Simulation summary

crystal  symmetry  method  remark  E_mix (ref. PtSe₂ and PtS₂, both P3̄m1) [meV atom⁻¹]
ordered PtSe₁.₅S₀.₅  #164  rMS-RPBEl  doubtful: it includes the strain energy of another functional's geometry  1.335
PtSeS  #156  DFT-LDA  doubtful: it includes the strain energy of another functional's geometry  10.48